Formula & Case & Method & Calculated band gap [eV] & experiment \\
\hline
Chevrel-phase Mo$_3$Te$_4$ & -0.8% biaxial strain in the (11-20) plane & r2SCAN & 0.00 & unstrained Mo3Te4 (hR15, R-3): band gap = 0 eV (a metal, no gap) \\